Computed values

crystal  space group  method  remark  ΔH<sub>f</sub> [eV/atom]  experiment
1T-stannic selenide  P-3m1  DFT-LDA  -  -0.34  formation enthalpy = -124.7 kJ/mol (298 K)
tetragonal ruthenium cobalt palladium silicide (RuCoPdSi<sub>6</sub>)  I4mm  GGA-PBE  -  -0.33  -
monoclinic intermetallic AgCu<sub>2</sub>Sn  Pm  TPSS  doubtful: it includes the strain energy of another functional's geometry  0.02  -
NdAu2Sn2  I4/mmm  rSCAN  -  -0.56  -
cubic copper iron selenide (CuFe<sub>2</sub>Se<sub>4</sub>)  Fd-3m  GGA-PBEsol  doubtful: it includes the strain energy of another functional's geometry  -0.27  -
MoReS4  Cm  DFT-LDA  doubtful: it includes the strain energy of another functional's geometry  -0.79  -
SiSn  I-4m2  optB86b-vdW  doubtful: it includes the strain energy of another functional's geometry  0.31  -
tetragonal Ge<sub>2</sub>Zn<sub>2</sub>SeTe<sub>3</sub>  P4/mmm  PET-OMat-S (machine-learned potential)  -  -0.16  -